Calculated properties

clean α-Al$_{2}$O$_{3}$(0001) surface, C atom (in CH3; bonded to 3 H, and to Al of the surface) of reacted SiHMe3 (split into C2H7Si (on Al and O) and CH3 (on Al)), adsorption density 0.73 nm⁻²
functional: r2SCAN ΔSCF on r2SCAN+rVV10 geometries
remark: its lab check passed, but had no case like this; other products may be lower
C 1s core-level binding energy (CLBE, from the surface's pre-adsorption vacuum level, aligned to one measured peak): 288.12 eV

amorphous In-Ga-Zn oxide (In:Ga:Zn = 2:1:1), O atom (bonded to 3 In and 1 Ga at 1.92 to 2.47 Å), defect-free, quenched sample 7
functional: r2SCAN with semicore states
remark: such values missed their lab check; a learned potential made the glass
C_Q (e²qQ/h) of ¹⁷O: -2.53 MHz

SiO$_{2}$(101) surface (α-cristobalite) bearing 4.9 OH/nm² as single silanols, reaction Hf-O-H* + Ti(OMe)4 → Hf-O-Ti(OMe)3* + MeOH (next cycle's ligand exchange; following O-H* + HfCl4 → O-HfCl3* + HCl and then O-HfCl3* + H2O → O-HfCl2(OH)* + HCl and then O-HfCl2(OH)* + H2O → O-HfCl(OH)2* + HCl and then O-HfCl(OH)2* + H2O → O-Hf(OH)3* + HCl; the grafted Hf is bonded to one O and one OH of the surface), surface supercell of 1.63 nm²
functional: r2SCAN+rVV10
transition-state interatomic distance of the H–O bond made in the reaction: 1.23 angstrom
transition-state interatomic distance of the Ti–O bond made in the reaction: 2.03 angstrom
TS bond length of the O–H bond that is cleaved: 1.19 angstrom
TS bond length of the Ti–O bond that is cleaved: 2.01 angstrom
lower bound on the TS imaginary frequency: 957 1/cm

t-Hf$_{0.5}$Zr$_{0.5}$O$_{2}$ (space group P42/nmc) co-doped with 12.5% Al and 6.25% Ti on cation sites plus 3.12% compensating V_O per O site, cell and ions relaxed to zero stress, single Hf$_{13}$Zr$_{13}$Al$_{4}$Ti$_{2}$O$_{62}$ SQS cell
functional: r2SCAN+rVV10
remark: the tetragonal cell is distorted, and is tetragonal only on average
mass density ρ: 7.432 g/cm3
effective polar phonon wavenumber: 245 1/cm

NiAl(110) (clean surface), surface Al atom (bonded to 6 Ni and 3 Al, and to Cl of the adsorbate; 0.1 Å above the adsorbate-free surface's top heavy atom; one of 4 alike) beside intact adsorbed ZrCl4, adsorption density 1.08 nm⁻²
functional: PBEsol ΔSCF on r2SCAN+rVV10 geometries
remark: its lab check passed, but had no case like this
ΔBE(Al 2p3/2) vs. the substrate peak: 0.36 eV

an isolated pair of neutral He and Ru atoms, lowest electronic state found
functional: scalar-relativistic r2SCAN
ε$_{HOMO}$(R = 0.7 Å): -3.73 eV
ε$_{HOMO}$(R = 0.8 Å): -3.70 eV
ε$_{HOMO}$(R = 0.9 Å): -3.70 eV
ε$_{HOMO}$(R = 1 Å): -3.68 eV
ε$_{HOMO}$(R = 1.1 Å): -3.63 eV
ε$_{HOMO}$(R = 1.2 Å): -3.55 eV

6.25 cat% Y-doped polar orthorhombic ZrO$_{2}$ (Pca21) with charge-compensating vacancies on 1.56% of the oxygen sites and dopants sequentially filling neighboring cation layers perpendicular to the c axis, free of stress, Zr$_{30}$Y$_{2}$O$_{63}$ per cell, coherent 180° polarization switching through the tetragonal (t) phase
functional: LDA
remark: not checked against measurements
switching barrier E$_{b}$: 18.3 meV per formula unit
relative energy of the reversed state (initial state = 0, dopants not redistributed): 8.3 meV per formula unit

reaction Rh(C2H4)2(Cp)* → Rh(C2H4)2* + (Cp)* on Al/Rh-terminated RhAl(110)
functional: optB88-vdW//rev-vdW-DF2
remark: this method puts whole depositions too far uphill
reaction energy at infinite separation of the adsorbed species: -1.46 eV